Simulation summary

According to PET-OMat-S (machine-learned potential), AuAgKCsCl6 (P42/mmc) has a ΔHf of -1.19 eV/atom.
At the DFT (PBE) level, In3Fe20C6 (Fm-3m) shows a ΔHf of 0.11 eV/atom.
At the DFT (PBE) level, Pt3Cu5 (P-6m2) shows a ΔHf of 0.06 eV/atom.
At the revPBE level, NbGaPb2O6 (P4/mmm) (remark: doubtful: it includes the strain energy of another functional's geometry) shows a ΔHf of -1.68 eV/atom.
At the LAK level, TaAl (P-6m2) shows a ΔHf of -0.26 eV/atom. As measured, TaAl (phase not stated) has a formation enthalpy of -19.2 kcal/mol (298 K).
According to revPBE, VO2(B) (C2/m) (remark: doubtful: it includes the strain energy of another functional's geometry) has a ΔHf of -2.25 eV/atom. In the lab, VO2 (monoclinic, P21/c) shows a formation enthalpy of -713.8 kJ/mol, or -2.466 eV/atom (298 K).
At the DFT (PBEsol) level, antiperovskite TlTi3C shows a ΔHf of -0.54 eV/atom.
According to DFT (r2SCAN), In7AlSb7As (Pm) has a ΔHf of -0.25 eV/atom.
At the DFT (r2SCAN) level, AuCaGe (P-62m) shows a ΔHf of -0.63 eV/atom.
At the PBE+D3(BJ) level, In2SeS (P-6m2) shows a ΔHf of -0.54 eV/atom.
According to PET-MAD-S 1.6+D3(BJ) (machine-learned potential), CuAu-ordered Ga2AsSb (P-4m2) has a ΔHf of -0.30 eV/atom.
According to DFT (PBE), GaTiLa2O6 (P4/mmm) (remark: doubtful: it includes the strain energy of another functional's geometry) has a ΔHf of -2.81 eV/atom.